Relaxed structures from a DFT study of the gas-phase protolysis V(N(CH3)2)4 + CH3OH → V(N(CH3)2)3(CH3O) + HN(CH3)2

They can include metastable forms and fragments. Learned potentials proposed many of the starting structures.

A free molecule (7 C, 21 H, 3 N, 1 O and 1 V atoms, doublet), relaxed in ωB97X-D3(BJ):
33
pbc="F F F"
V -0.106 0.275 0.261
C 2.318 -1.075 1.139
H 2.599 -0.833 0.103
H 2.232 -2.176 1.222
H 3.146 -0.756 1.801
N 1.082 -0.408 1.491
C 0.63 -0.696 2.839
H 0.48 -1.781 3.004
H -0.322 -0.18 3.037
H 1.364 -0.342 3.588
C 0.338 1.264 -2.434
H 1.094 0.957 -3.184
H -0.564 0.654 -2.585
H 0.076 2.319 -2.644
N 0.84 1.098 -1.084
C 1.981 1.947 -0.793
H 1.74 3.018 -0.931
H 2.835 1.709 -1.457
H 2.307 1.803 0.248
C -0.56 -1.992 -1.52
H -0.252 -2.967 -1.095
H -1.32 -2.196 -2.299
H 0.318 -1.544 -2.008
N -1.079 -1.103 -0.5
C -2.193 -1.676 0.233
H -3.053 -1.874 -0.436
H -2.533 -0.982 1.018
H -1.923 -2.635 0.718
C -2.33 2.051 0.43
H -3.035 2.41 1.199
H -2.02 2.918 -0.181
H -2.87 1.344 -0.229
O -1.219 1.449 1.05

The products' complex (9 C, 28 H, 4 N, 1 O and 1 V atoms, doublet), relaxed in ωB97X-D3(BJ):
43
pbc="F F F"
V -0.01 0.031 0.309
C 0.442 -0.702 3.021
H -0.645 -0.534 2.984
H 0.838 -0.164 3.905
H 0.614 -1.783 3.191
N 1.071 -0.246 1.795
C 2.499 -0.49 1.805
H 3.006 0.114 2.584
H 2.728 -1.552 2.019
H 2.94 -0.242 0.832
C -1.614 -2.342 0.431
H -2.055 -3.08 -0.268
H -2.374 -1.568 0.624
H -1.43 -2.871 1.389
N -0.412 -1.748 -0.113
C 0.663 -2.696 -0.295
H 0.384 -3.485 -1.021
H 0.946 -3.198 0.653
H 1.559 -2.187 -0.684
C 2.109 1.897 -0.401
H 1.978 2.098 0.673
H 1.884 2.832 -0.951
H 3.179 1.664 -0.577
N 1.241 0.819 -0.821
C 1.37 0.502 -2.223
H 0.718 -0.342 -2.485
H 2.411 0.209 -2.466
H 1.115 1.357 -2.882
C -1.748 1.919 -1.864
H -1.57 2.546 -0.981
H -0.932 2.089 -2.582
H -2.696 2.23 -2.343
N -1.753 0.516 -1.457
C -2.052 -0.391 -2.56
H -1.307 -0.254 -3.358
H -1.982 -1.429 -2.208
H -3.052 -0.217 -3
C -1.111 2.084 2.042
H -1.126 3.094 1.588
H -1.928 2.04 2.786
H -0.151 1.967 2.575
O -1.299 1.098 1.06
H -2.45 0.412 -0.728

The reactants' complex (9 C, 28 H, 4 N, 1 O and 1 V atoms, doublet), relaxed in ωB97X-D3(BJ):
43
pbc="F F F"
V 0.417 -0.186 -0.334
C -1.081 2.239 -0.01
H -0.467 2.981 -0.557
H -1.718 2.799 0.7
H -1.739 1.738 -0.736
N -0.258 1.256 0.682
C 0.636 1.878 1.65
H 0.065 2.379 2.455
H 1.277 1.117 2.118
H 1.289 2.638 1.179
C 3.039 0.77 -1.101
H 3.752 0.367 -1.847
H 3.239 1.855 -1.005
H 3.255 0.297 -0.132
N 1.668 0.51 -1.493
C 1.296 1.165 -2.732
H 1.458 2.259 -2.682
H 1.891 0.782 -3.584
H 0.232 0.99 -2.954
C 2.194 -2.386 0.222
H 1.746 -3.393 0.112
H 2.552 -2.066 -0.768
H 3.074 -2.486 0.887
N 1.243 -1.429 0.752
C 0.681 -1.84 2.026
H 0.207 -2.839 1.961
H -0.086 -1.131 2.369
H 1.466 -1.893 2.804
C -0.696 -1.732 -2.518
H -0.77 -2.822 -2.336
H 0.311 -1.522 -2.908
H -1.429 -1.479 -3.308
N -0.942 -0.969 -1.311
C -2.229 -1.264 -0.708
H -2.333 -0.755 0.262
H -2.356 -2.349 -0.526
H -3.061 -0.936 -1.361
C -3.295 1.018 2.556
H -4.019 0.606 3.277
H -3.082 2.064 2.849
H -3.778 1.03 1.56
O -2.141 0.205 2.583
H -1.51 0.534 1.907
